H-terminated Si(111) (one H per surface Si atom), reaction Si-H* + GaMe3 → Si-GaMe2* + CH4 (ligand exchange on a hydrogen-ended surface), A_cell = 1.15 nm²
functional: r²SCAN+rVV10
remark: not checked against measurements
activation barrier (from the adsorbed state): 1.11 eV
transition-state energy (relative to the separated reactants): 0.72 eV
reverse barrier (from the adsorbed products): 1.80 eV
overall barrier (largest rise from any state to a later one, desorption included): 1.11 eV

hydroxylated α-cristobalite SiO2(101) (4.9 OH/nm², single silanols), etch step (*O)3SiCl + H2O(g) → (*O)3Si(OH) + HCl(g) (H2O replacing Cl), A_cell = 1.63 nm²
functional: HSE06-D3(BJ)//r²SCAN+rVV10 with a ωB97M-V cluster correction
remark: r2SCAN+rVV10 missed its lab check on barriers; a higher saddle may lie on the way
activation barrier (from the adsorbed state): 1.11 eV
transition-state energy (relative to the separated reactants): 0.38 eV
reverse barrier (from the adsorbed products): 0.93 eV